Computed values

Formula & System & Functional & Remark & Core-level C 1s binding energy (from the vacuum level of the adsorbate-free surface, calibrated to one measured line) [eV] \\
\hline
pristine GaAs (110) facet & C atom (bonded to 3 H and N; one of 10 alike) of intact adsorbed Ta(NMe2)5, areal coverage of 0.74 per square nanometer & PBEsol ΔSCF on r²SCAN+rVV10 geometries & its lab check passed, but had no case like this & 290.33 \\